DFT results

Calculations on KCoRhSe3 (space group P21/m) with r2SCAN yield an average Bader volume per K atom of 21.7 Å3, an average Bader volume per Co atom of 12.4 Å3, an average Bader volume per Rh atom of 15.5 Å3 and an average Bader volume per Se atom of 29.4 Å3.

With r2SCAN, we obtain for Rh3Al16 (space group Ccce) an average Bader volume per Rh atom of 36.6 Å3 and an average Bader volume per Al atom of 12.7 Å3.

With r2SCAN, we obtain for BaMg(CO3)2 (space group R-3m) an average Bader volume per Ba atom of 23.9 Å3, an average Bader volume per Mg atom of 4.6 Å3, an average Bader volume per C atom of 3.3 Å3 and an average Bader volume per O atom of 14.4 Å3.

Calculations on monoclinic La₈Ag₂Ga (space group C2/m) with r2SCAN yield an average Bader volume per La atom of 30.5 Å3, an average Bader volume per Ag atom of 34.5 Å3 and an average Bader volume per Ga atom of 35.7 Å3.

Calculations on LiCu6Al (space group P-6m2) with r2SCAN yield an average Bader volume per Li atom of 3.0 Å3, an average Bader volume per Cu atom of 14.1 Å3 and an average Bader volume per Al atom of 7.0 Å3.

Calculations on hexagonal Ti₂RuAl₃ (space group P6₃/mmc) with r2SCAN yield an average Bader volume per Ti atom of 12.2 Å3, an average Bader volume per Ru atom of 32.8 Å3 and an average Bader volume per Al atom of 11.8 Å3.

With r2SCAN, we obtain for orthorhombic NaLiPdSe₂ (space group Cmc2₁) an average Bader volume per Na atom of 9.2 Å3, an average Bader volume per Li atom of 4.1 Å3, an average Bader volume per Pd atom of 22.7 Å3 and an average Bader volume per Se atom of 32.9 Å3.

With r2SCAN, we obtain for Sr4AgIn3 (space group P4/mmm) an average Bader volume per Sr atom of 21.9 Å3, an average Bader volume per Ag atom of 39.8 Å3 and an average Bader volume per In atom of 44.3 Å3.

Calculations on monoclinic Zn₄O(AsO₄)₂ (space group P2₁/c) with r2SCAN yield an average Bader volume per Zn atom of 10.1 Å3, an average Bader volume per As atom of 7.3 Å3 and an average Bader volume per O atom of 13.8 Å3.

Calculations on cubic VRh₂Zn (space group Fm3̄m) with r2SCAN yield an average Bader volume per V atom of 9.4 Å3, an average Bader volume per Rh atom of 16.8 Å3 and an average Bader volume per Zn atom of 10.7 Å3.

With r2SCAN, we obtain for Ru2Sb3As (space group Pm) an average Bader volume per Ru atom of 17.7 Å3, an average Bader volume per Sb atom of 22.3 Å3 and an average Bader volume per As atom of 19.7 Å3.

With r2SCAN, we obtain for Y4PdS2 (space group Cmcm) an average Bader volume per Y atom of 18.3 Å3, an average Bader volume per Pd atom of 39.5 Å3 and an average Bader volume per S atom of 27.2 Å3.

Calculations on tetragonal La₄AuIn₃ (space group P4/mmm) with r2SCAN yield an average Bader volume per La atom of 25.4 Å3, an average Bader volume per Au atom of 30.9 Å3 and an average Bader volume per In atom of 35.4 Å3.

With r2SCAN, we obtain for orthorhombic BaPdSc₂Se₄ (space group Cmcm) an average Bader volume per Ba atom of 25.6 Å3, an average Bader volume per Pd atom of 19.9 Å3, an average Bader volume per Sc atom of 11.5 Å3 and an average Bader volume per Se atom of 30.8 Å3.

Calculations on tetragonal La₄Ga (space group P4̄2₁c) with r2SCAN yield an average Bader volume per La atom of 33.6 Å3 and an average Bader volume per Ga atom of 33.4 Å3.

With r²SCAN+rVV10, we obtain for PtTiF6 (space group C2/m) an average Bader volume per Pt atom of 20.4 Å3, an average Bader volume per Ti atom of 6.6 Å3 and an average Bader volume per F atom of 13.3 Å3.

Calculations on orthorhombic Tb₄GaSbS₉ (space group Aea2) with r2SCAN yield an average Bader volume per Tb atom of 16.1 Å3, an average Bader volume per Ga atom of 12.0 Å3, an average Bader volume per Sb atom of 21.8 Å3 and an average Bader volume per S atom of 26.1 Å3.

With r²SCAN+U, we obtain for NiV2O6·4H2O (space group C2/c) an average Bader volume per Ni atom of 8.9 Å3, an average Bader volume per V atom of 7.2 Å3, an average Bader volume per O atom of 16.2 Å3 and an average Bader volume per H atom of 1.9 Å3.

Calculations on rhombohedral Cs₃NpPu₃Te₈ (space group R3̄m) with r²SCAN+rVV10 yield an average Bader volume per Cs atom of 40.6 Å3, an average Bader volume per Np atom of 22.7 Å3, an average Bader volume per Pu atom of 23.5 Å3 and an average Bader volume per Te atom of 49.2 Å3.

With r²SCAN+rVV10, we obtain for orthorhombic Ag₂CuI₃ (space group Cmc2₁) an average Bader volume per Ag atom of 25.0 Å3, an average Bader volume per Cu atom of 16.7 Å3 and an average Bader volume per I atom of 41.1 Å3.

Calculations on tetragonal TiRh₄Al₅ (space group P4/mmm) with r2SCAN yield an average Bader volume per Ti atom of 13.4 Å3, an average Bader volume per Rh atom of 21.9 Å3 and an average Bader volume per Al atom of 7.4 Å3.

With r²SCAN+rVV10, we obtain for triclinic C₁₃H₁₃BrN₂O₄ (space group P1̄) an average Bader volume per C atom of 9.2 Å3, an average Bader volume per H atom of 5.4 Å3, an average Bader volume per O atom of 15.6 Å3, an average Bader volume per N atom of 10.2 Å3 and an average Bader volume per Br atom of 35.3 Å3.

Calculations on Rb3Au3Cl8 (space group C2/c) with r²SCAN+rVV10 yield an average Bader volume per Rb atom of 28.0 Å3, an average Bader volume per Au atom of 22.2 Å3 and an average Bader volume per Cl atom of 29.3 Å3.

Calculations on gamma-Bi₂Sn₂O₇ with r2SCAN yield an average Bader volume per Bi atom of 17.4 Å3, an average Bader volume per Sn atom of 10.1 Å3 and an average Bader volume per O atom of 13.6 Å3.